the gas-phase dissociative ionization e⁻ + SbH2(OiPr) → SbH2⁺ + OiPr + 2 e⁻ was studied in r²SCAN-D4//ωB97X-D3(BJ) (remark: not checked against measurements), where its minimum energy thermochemically required for the reaction at 0 K equals 11.44 eV. Within ωB97M-V//ωB97X-D3(BJ), the gas-phase dissociative electron attachment e⁻ + V(NMe2)3 → V(NMe2)2 + NMe2⁻ (remark: not checked against measurements) is found to have a minimum energy thermochemically required for the reaction at 0 K of 2.57 eV. Within ωB97M-V//ωB97X-D3(BJ), the gas-phase ion-pair formation e⁻ + GeHEt2 → GeEt2⁺ + H⁻ + e⁻ (remark: not checked against measurements) is found to have a minimum energy thermochemically required for the reaction at 0 K of 9.07 eV. Within r²SCAN-D4//ωB97X-D3(BJ), the gas-phase dissociative electron attachment e⁻ + dioxane → C4H7O2⁻ (SMILES [CH]1COCCO1) + H (parent molecule: 1,4-dioxane) (remark: not checked against measurements) is found to have a minimum energy thermochemically required for the reaction at 0 K of 3.67 eV. Within r²SCAN-D4//ωB97X-D3(BJ), the gas-phase ion-pair formation e⁻ + ZnEt(OSiMe3) → ZnEt⁺ + OSiMe3⁻ + e⁻ (remark: not checked against measurements) is found to have a minimum energy thermochemically required for the reaction at 0 K of 8.69 eV. Within ωB97M-V//ωB97X-D3(BJ), the gas-phase dissociative electron attachment e⁻ + ZnH(iPr) → Zn(iPr)⁻ + H (remark: not checked against measurements) is found to have a minimum energy thermochemically required for the reaction at 0 K of 2.47 eV. the gas-phase dissociative ionization e⁻ + FeCl2(CO) → FeCl(CO) + Cl⁺ + 2 e⁻ was studied in ωB97M-V//ωB97X-D3(BJ) (remark: not checked against measurements), where its minimum energy thermochemically required for the reaction at 0 K equals 16.72 eV. Within B2GP-PLYP-D3(BJ)//ωB97X-D3(BJ), the gas-phase ion-pair formation e⁻ + Nb(NtBu)Cl3 → NbCl3⁻ + NtBu⁺ (rearranged) + e⁻ (remark: not checked against measurements; the double hybrid and the other functionals disagree) is found to have a minimum energy thermochemically required for the reaction at 0 K of 10.09 eV. Within B2GP-PLYP-D3(BJ)//ωB97X-D3(BJ), the gas-phase dissociative electron attachment e⁻ + Et2S → CH3CHSCH2CH3⁻ + H (parent molecule: diethyl sulfide) (remark: not checked against measurements) is found to have a minimum energy thermochemically required for the reaction at 0 K of 3.41 eV. the gas-phase ion-pair dissociation e⁻ + MoOCl2 → MoOCl⁺ + Cl⁻ + e⁻ was studied in PBE0-D3(BJ)//ωB97X-D3(BJ) (remark: not checked against measurements), where its minimum energy thermochemically required for the reaction at 0 K equals 9.18 eV. Within PBE0-D3(BJ)//ωB97X-D3(BJ), the gas-phase ion-pair formation e⁻ + YH(vinyl)2 → YH(vinyl)⁺ + C2H3⁻ + e⁻ (remark: not checked against measurements) is found to have a minimum energy thermochemically required for the reaction at 0 K of 8.57 eV. Within r²SCAN-D4//ωB97X-D3(BJ), the gas-phase reaction e + Si(SiCl3)Cl2 → SiCl3⁺ + SiCl2 + 2e (remark: not checked against measurements) is found to have a minimum energy thermochemically required for the reaction at 0 K of 9.64 eV.